Relaxed structures from a DFT study of S on O's site next to Sn on Hf's site in HfO2 (P21/c)

They can include metastable forms and reference structures, such as a clean host or a free molecule. Learned potentials proposed many of the starting structures, and made any amorphous part.

A periodic cell (Hf47O95SSn, charge +2), relaxed in r2SCAN:
144
Lattice="-4.2421 10.3633 -5.2226 4.2421 10.3633 5.2226 11.0983 -5.1817 -5.2226" pbc="T T T"
Hf 7.599 7.787 -8.939
O 6.131 6.488 -7.911
O 6.581 3.851 -7.705
O 6.657 9.127 -7.719
O 8.589 6.848 -7.121
O 8.475 1.731 -7.029
O 3.347 6.92 -7.002
Hf 5.043 2.771 -6.747
Hf -0.024 8.003 -6.736
Hf 5.064 7.971 -6.719
Hf 7.276 0.215 -6.329
Hf 7.224 5.288 -6.271
Hf 2.188 5.389 -6.313
Hf 2.23 10.589 -6.337
Hf 7.304 10.597 -6.296
O 9.007 -0.849 -6.053
O 9.02 9.439 -6.065
O 3.914 4.303 -6.021
O 8.996 4.254 -5.998
O 3.938 9.527 -6.047
O -1.191 9.606 -5.902
O 10.855 6.547 -5.351
O 5.713 1.339 -5.329
O 10.842 1.358 -5.336
O 0.622 6.507 -5.33
O 5.712 6.494 -5.314
O 0.627 11.668 -5.312
O 5.738 11.703 -5.331
O 10.854 11.726 -5.331
O 6.223 3.848 -5.097
O 1.196 8.974 -5.139
O 6.234 9.016 -5.117
O 8.073 6.09 -4.487
O 8.016 0.894 -4.424
O 2.922 5.994 -4.39
O 2.922 11.199 -4.396
O 8.058 11.226 -4.432
Hf 9.7 -0.152 -4.149
Hf 4.639 4.945 -4.105
Hf 9.773 4.968 -4.142
Hf -0.185 10.083 -4.091
Hf 4.665 10.139 -4.127
Hf 9.768 10.138 -4.136
Hf 9.773 15.325 -4.104
Hf 6.859 2.392 -3.678
Hf 11.979 2.384 -3.709
Hf 1.801 7.504 -3.692
Hf 6.875 7.547 -3.702
Hf 11.985 7.556 -3.693
Hf 6.859 12.734 -3.711
Hf 12.012 12.717 -3.701
Hf 1.818 12.756 -3.705
O -1.508 8.502 -3.509
O -1.624 13.744 -3.489
O 8.604 -1.713 -3.42
O 3.478 3.414 -3.395
O 8.579 3.494 -3.399
O 3.512 8.601 -3.443
O 8.591 8.648 -3.415
O 3.516 13.82 -3.429
O 8.573 13.823 -3.44
S -2.372 10.839 -3.119
O 5.3 1.264 -2.709
O 10.406 1.265 -2.723
O 0.209 6.419 -2.714
O 5.306 6.428 -2.715
O 10.425 6.431 -2.723
O 0.278 11.629 -2.715
O 5.287 11.617 -2.725
O 10.407 11.586 -2.728
O 5.283 16.83 -2.713
O 5.794 -1.243 -2.505
O 0.682 3.92 -2.5
O 5.783 3.92 -2.487
O 10.924 3.926 -2.504
O 0.747 9.092 -2.494
O 5.804 9.103 -2.499
O 10.909 9.09 -2.51
O 0.692 14.315 -2.512
O 5.812 14.301 -2.507
O 7.623 1.739 -1.798
O 12.722 1.727 -1.8
O 2.513 6.912 -1.787
O 7.627 6.881 -1.818
O 12.744 6.906 -1.8
O 2.513 12.13 -1.772
O 7.593 12.06 -1.824
O 2.485 17.329 -1.761
O 2.45 1.73 -1.704
Hf -0.9 2.824 -1.55
Hf 4.21 2.788 -1.5
Hf 9.346 2.829 -1.52
Hf -0.894 7.968 -1.531
Hf 4.242 7.98 -1.526
Hf 9.332 7.984 -1.524
Hf -0.766 13.235 -1.521
Hf 4.243 13.173 -1.517
Sn 1.301 0.142 -1.186
Hf 1.328 5.41 -1.099
Hf 6.443 5.39 -1.086
Hf 11.567 5.399 -1.085
Hf 1.359 10.593 -1.071
Hf 6.429 10.564 -1.08
Hf 1.353 15.789 -1.083
O 3.052 4.334 -0.827
O 8.162 4.318 -0.794
O 13.321 4.34 -0.8
O 3.071 9.513 -0.836
O 8.148 9.476 -0.788
O 3.072 14.712 -0.835
O -0.051 1.359 -0.101
O 4.866 6.499 -0.109
O 10.001 6.518 -0.106
O 4.866 11.691 -0.109
O 5.356 3.829 0.111
O 0.184 3.919 0.079
O 10.486 3.856 0.103
O 5.359 9.008 0.113
O 10.471 9.035 0.11
O 0.246 9.05 0.099
O 0.265 14.231 0.099
O 5.365 14.196 0.115
O 0.316 19.445 0.126
O 2.042 6.021 0.824
O 7.186 6.057 0.822
O 12.329 6.075 0.81
O 2.054 11.214 0.821
O 7.166 11.224 0.83
O 2.043 16.36 0.83
Hf 3.783 4.977 1.064
Hf 8.917 4.981 1.088
Hf 3.777 10.142 1.065
Hf 8.895 10.154 1.093
Hf 3.796 15.328 1.082
Hf 6.009 7.55 1.519
Hf 11.118 7.57 1.522
Hf 5.988 12.732 1.529
O 2.622 8.615 1.785
O 2.627 13.798 1.786
O 7.698 8.678 1.858
O 4.438 6.444 2.495
O 4.412 11.604 2.485
O 4.912 9.104 2.707
Hf 3.332 7.977 3.694

A periodic cell (Hf47O95SSn), relaxed in r2SCAN:
144
Lattice="-4.2421 10.3633 -5.2226 4.2421 10.3633 5.2226 11.0983 -5.1817 -5.2226" pbc="T T T"
Hf 7.702 7.596 -9.004
O 6.043 6.557 -8.144
O 6.636 9.198 -7.783
O 6.614 3.962 -7.67
O 8.473 1.736 -7.006
O 3.372 6.904 -7.013
Hf 5.149 7.939 -6.777
Hf 5.028 2.768 -6.745
Hf -0.014 7.999 -6.742
S 8.166 7.178 -6.556
Hf 7.293 0.212 -6.312
Hf 2.196 5.399 -6.315
Hf 2.206 10.54 -6.289
Hf 7.33 10.584 -6.326
Sn 7.262 5.105 -6.083
O 9.163 9.637 -6.099
O 9.028 -0.854 -6.046
O 3.897 4.295 -6.014
O -1.195 9.505 -6.01
O 3.925 9.47 -6.041
O 9.073 4.247 -5.943
O 10.861 -3.839 -5.4
O 5.712 1.302 -5.333
O 10.854 1.331 -5.331
O 5.668 6.411 -5.328
O 0.625 6.525 -5.336
O 10.881 6.534 -5.303
O 0.624 11.687 -5.315
O 5.749 11.682 -5.336
O 10.873 11.727 -5.314
O 6.169 3.738 -5.061
O 1.109 9.028 -5.098
O 6.224 9.01 -5.126
O 8.015 0.84 -4.398
O 2.894 6.015 -4.377
O -2.2 11.238 -4.365
O 2.933 11.19 -4.39
O 8.034 11.194 -4.388
Hf 9.752 -0.199 -4.133
Hf 9.789 4.932 -4.058
Hf 4.609 4.963 -4.092
O 7.934 5.793 -4.125
Hf 4.67 10.113 -4.149
Hf -0.469 10.164 -4.117
Hf 9.773 10.162 -4.144
Hf 9.749 15.358 -4.132
Hf 11.998 2.374 -3.695
Hf 6.898 7.517 -3.734
Hf 1.756 7.564 -3.694
Hf 11.995 7.553 -3.683
Hf 1.79 12.727 -3.718
Hf 6.856 12.731 -3.71
Hf 11.99 12.751 -3.682
Hf 6.873 2.325 -3.642
O 8.632 8.578 -3.489
O 3.515 13.786 -3.454
O 8.564 -1.701 -3.424
O 3.475 3.422 -3.406
O 8.634 3.354 -3.412
O 3.487 8.614 -3.427
O -1.642 8.66 -3.388
O -1.59 13.789 -3.399
O 8.595 13.798 -3.434
O 5.293 1.231 -2.702
O 10.419 1.285 -2.72
O 0.189 6.44 -2.722
O 5.283 6.434 -2.716
O 10.413 6.44 -2.704
O 0.187 11.646 -2.698
O 5.287 11.605 -2.731
O 10.408 11.633 -2.722
O 5.292 16.799 -2.718
O 5.787 -1.265 -2.495
O 0.688 3.934 -2.509
O 5.781 3.914 -2.48
O 10.913 3.933 -2.49
O 0.68 9.12 -2.493
O 5.804 9.09 -2.522
O 10.904 9.117 -2.511
O 0.773 14.343 -2.523
O 5.8 14.288 -2.504
O 2.489 1.722 -1.782
O 12.708 1.774 -1.772
O 2.489 6.924 -1.779
O 12.719 6.926 -1.794
O 7.565 6.981 -1.752
O 2.48 12.12 -1.78
O 7.573 12.086 -1.803
O 2.501 17.306 -1.799
O 7.599 1.72 -1.746
Hf -0.895 2.821 -1.546
Hf 4.222 2.792 -1.505
Hf 9.338 2.79 -1.509
Hf -0.872 7.969 -1.516
Hf 4.233 7.978 -1.529
Hf 9.322 7.988 -1.526
Hf 4.227 13.17 -1.527
Hf -0.678 13.255 -1.497
Hf 1.321 0.213 -1.088
Hf 1.331 5.4 -1.09
Hf 6.444 5.4 -1.098
Hf 11.544 5.407 -1.08
Hf 1.337 10.573 -1.069
Hf 6.417 10.558 -1.1
Hf 1.359 15.816 -1.08
O 3.047 4.316 -0.807
O 8.176 4.344 -0.839
O 13.283 4.35 -0.83
O 3.066 9.513 -0.824
O 8.169 9.527 -0.844
O 3.073 14.715 -0.831
O 4.86 6.51 -0.108
O 9.954 6.52 -0.113
O 4.861 11.693 -0.124
O 5.36 3.836 0.11
O 10.47 3.839 0.108
O 0.235 3.862 0.082
O 0.274 9.025 0.123
O 5.364 9.02 0.105
O 10.461 9.018 0.105
O 0.315 14.236 0.115
O 5.358 14.199 0.108
O 0.241 19.41 0.14
O 2.055 6.026 0.831
O 7.16 6.02 0.83
O 12.243 6.028 0.81
O 2.072 11.216 0.834
O 7.163 11.212 0.81
O 2.086 16.443 0.82
Hf 3.788 4.961 1.092
Hf 8.902 4.973 1.083
Hf 3.793 10.144 1.088
Hf 8.891 10.144 1.079
Hf 3.803 15.333 1.08
Hf 5.999 7.552 1.516
Hf 11.113 7.564 1.533
Hf 5.997 12.725 1.519
O 2.63 8.624 1.793
O 7.725 8.629 1.788
O 2.621 13.821 1.779
O 4.426 6.451 2.51
O 4.432 11.621 2.478
O 4.93 9.113 2.73
Hf 3.351 8.004 3.712

A periodic cell (Hf47O95SSn, charge -2), relaxed in r2SCAN:
144
Lattice="-4.2421 10.3633 -5.2226 4.2421 10.3633 5.2226 11.0983 -5.1817 -5.2226" pbc="T T T"
Hf 7.537 7.741 -8.847
O 6.057 6.467 -7.842
O 6.637 3.906 -7.693
O 6.58 9.182 -7.693
O 8.458 1.753 -6.976
O 3.313 6.957 -6.97
Hf 5.096 2.827 -6.753
Hf 0.018 7.941 -6.754
O 8.274 7.205 -6.728
Hf 5.057 7.978 -6.695
Hf 7.339 5.429 -6.356
Hf 7.285 0.21 -6.32
Hf 2.199 5.377 -6.305
Hf 2.198 10.575 -6.317
Hf 7.299 10.608 -6.288
O 9.06 4.344 -6.084
O 9.07 9.609 -6.082
O 9.023 -0.836 -6.05
O 3.935 4.342 -6.047
O -0.89 9.536 -6.001
O 3.944 9.559 -6.049
O 10.853 11.604 -5.362
O 5.72 1.34 -5.336
O 10.832 1.353 -5.333
O 0.624 6.482 -5.323
O 5.716 6.526 -5.29
O 10.808 6.501 -5.343
O 0.641 11.687 -5.301
O 5.733 11.713 -5.329
O 10.598 -3.626 -5.154
O 6.241 3.852 -5.118
O 1.316 8.945 -5.098
O 6.229 9.035 -5.102
O 11.143 13.989 -5.052
O 7.997 0.849 -4.396
O 2.946 6.002 -4.395
O 8.003 5.962 -4.36
O 2.926 11.206 -4.384
O 8.035 11.215 -4.384
Hf 9.781 10.155 -4.155
Hf 9.714 -0.173 -4.147
Hf 4.697 4.966 -4.132
Hf 9.76 4.961 -4.141
Hf -0.224 10.026 -4.09
Hf 4.664 10.153 -4.128
Hf 9.822 15.357 -4.143
Hf 6.853 2.39 -3.705
Hf 11.964 2.391 -3.703
Hf 1.815 7.494 -3.677
Hf 6.883 7.546 -3.714
Hf 11.974 7.554 -3.702
S -2.471 10.805 -3.729
Hf 1.765 12.742 -3.684
Hf 12.009 12.703 -3.707
Hf 6.887 12.758 -3.691
O 8.609 3.409 -3.458
O 3.53 3.455 -3.461
O -1.429 8.371 -3.514
O 8.617 8.6 -3.471
O 8.595 -1.737 -3.427
O 3.538 8.599 -3.431
O -1.677 13.777 -3.443
O 3.505 13.798 -3.44
O 8.579 13.838 -3.421
O 5.3 1.254 -2.72
O 10.382 1.276 -2.724
O 0.23 6.395 -2.697
O 5.307 6.434 -2.699
O 10.394 6.436 -2.732
O 0.241 11.595 -2.695
O 5.308 11.619 -2.734
O 10.417 11.614 -2.734
O 5.311 16.776 -2.732
O 5.805 -1.257 -2.516
O 0.681 3.931 -2.494
O 5.827 3.937 -2.503
O 10.879 3.941 -2.501
O 0.763 9.071 -2.474
O 5.824 9.114 -2.514
O 10.896 9.115 -2.512
O 0.659 14.254 -2.51
O 5.801 14.283 -2.496
O 7.592 1.749 -1.784
O 12.668 1.772 -1.775
O 2.524 1.877 -1.803
O 2.527 6.919 -1.766
O 7.599 6.935 -1.782
O 12.679 6.944 -1.788
O 2.518 12.097 -1.781
O 7.607 12.107 -1.791
O 2.476 17.3 -1.768
Hf -0.891 2.785 -1.522
Hf 4.235 2.816 -1.533
Hf 9.33 2.808 -1.53
Hf -0.891 7.964 -1.535
Hf 4.253 7.996 -1.517
Hf 9.337 7.984 -1.535
Hf -0.96 13.158 -1.511
Hf 4.238 13.159 -1.52
Sn 1.465 0.123 -1.117
Hf 1.33 5.398 -1.079
Hf 6.437 5.404 -1.075
Hf 11.555 5.4 -1.082
Hf 1.33 10.588 -1.067
Hf 6.447 10.579 -1.099
Hf 1.312 15.731 -1.106
O 8.17 4.337 -0.839
O 3.083 4.367 -0.827
O 13.276 4.371 -0.839
O 3.066 9.511 -0.822
O 8.188 9.516 -0.83
O 3.065 14.68 -0.831
O 4.891 11.684 -0.155
O 4.865 6.521 -0.093
O 9.958 6.526 -0.119
O 5.367 3.847 0.12
O 10.464 3.844 0.104
O 0.249 3.954 0.117
O 0.238 9.032 0.1
O 5.395 9.029 0.066
O 10.478 9.023 0.103
O 0.223 14.164 0.088
O 5.363 14.2 0.115
O 2.051 6.045 0.842
O 7.173 6.008 0.829
O 2.028 11.223 0.81
O 7.167 11.201 0.833
O 2.023 16.327 0.824
O 12.233 5.996 0.852
Hf 3.766 4.94 1.097
Hf 8.903 4.961 1.078
Hf 3.787 10.147 1.087
Hf 8.894 10.137 1.093
Hf 3.779 15.308 1.097
Hf 11.126 7.549 1.516
Hf 5.978 7.554 1.52
Hf 6.001 12.737 1.54
O 7.729 8.61 1.793
O 2.509 8.686 1.797
O 2.57 13.835 1.787
O 4.313 11.733 2.349
O 4.417 6.376 2.503
O 4.805 8.951 2.552
Hf 3.323 7.979 3.695
